First-principles data

Q: What does HSE06 ΔSCF on r2SCAN+rVV10 geometries give for a surface Si atom (bonded to 3 Si, and to S of the adsorbate; 0.3 Å below the adsorbate-free surface's top heavy atom) beside reacted SF4 (split into FS (on Si) and 3 × F (on Si)) on bare Si(100), with buckled dimers (p(2×2)) (coverage 0.85 per nm²) (remark: its lab check passed, but had no case like this; other products may be lower)?
A: The core-level Si 2p3/2 binding energy (from the vacuum level of the adsorbate-free surface, calibrated to one measured line) is 104.63 eV and the core-level Si 2p3/2 binding-energy shift (relative to the substrate's own line) is 0.33 eV.

Q: What does PBEsol ΔSCF on r2SCAN+rVV10 geometries give for a Si atom (in C2H6Si; bonded to 2 C, and to 2 O of the surface) of the adsorbed product of the step O-H* + O-SiMe2(NMe2)* → (O)2SiMe2* + HNMe2 (earlier: SiMe2(NMe2)2 binds at O-H and loses NMe2 as HNMe2) on a-SiO2 with OH coverage of 4.1 nm⁻² (at a coverage of 0.69/nm²) (remark: its lab check passed, but had no case like this; one small patch, and a learned potential made the glass; the surface is metastable, as it has a lower form; the product may have lower forms)?
A: The core-level Si 2p3/2 binding energy (from the vacuum level of the adsorbate-free surface, calibrated to one measured line) is 107.54 eV and the core-level Si 2p3/2 binding-energy shift (relative to the substrate's own line) is -1.05 eV.